Q: What does DFT-PBEsol give for CaAuAl (space group P$\bar{6}$2m, No. 189)?
A: The elastic constant C$_{33}$ is 126.3 GPa, the elastic constant C$_{44}$ is 41.25 GPa, the Poisson's ratio ν$_H$ in the Hill approximation is 0.294, the polycrystalline longitudinal sound velocity is 4.131 km/s, the polycrystalline shear wave velocity is 2.231 km/s and the θ$_D$^el is 269.5 K.

Q: What does DFT-PBEsol give for BiLi₂Rb (space group R3m, No. 160)?
A: The elastic constant C$_{33}$ is 30.00 GPa, the elastic constant C$_{44}$ is 0.96 GPa and the Poisson's ratio ν$_H$ in the Hill approximation is 0.299.

Task: estimate the rVV10 result for V$_4$Si$_3$GeS$_4$ (space group I$\bar{4}$2m, No. 121).
Answer: elastic constant C$_{33}$ 223.5 GPa, elastic constant C$_{44}$ 65.82 GPa, Poisson's ratio ν$_H$ in the Hill approximation 0.273, polycrystalline longitudinal sound velocity 6.947 km/s, polycrystalline shear wave velocity 3.884 km/s and θ$_D$^el 528.6 K

Task: estimate the DFT-PBEsol result for Na$_2$InAlS$_4$ (space group I$\bar{4}$, No. 82).
Answer: elastic constant C$_{33}$ 26.68 GPa, elastic constant C$_{44}$ 18.82 GPa, largest normal-mode wavenumber at the simulation cell's Brillouin-zone center 441.6 cm⁻¹, Poisson's ratio ν$_H$ in the Hill approximation 0.349, polycrystalline longitudinal sound velocity 4.125 km/s and polycrystalline shear wave velocity 1.987 km/s